DFT results

compound & symmetry & system & method & work function φ [eV] \\
\hline
Ti$_2$Hf$_3$Se$_8$Te$_2$ & - & substitutional Sb impurity at the Se site (SbSe) (site 1 of 8) in a sheet, 1 in every 16 substituted & optPBE-vdW & 5.43 \\
VTi$_3$Te$_8$ & R$\bar{3}$m, No. 166 & ultrathin sheet, 2 monolayers & HSE12 & 5.30 \\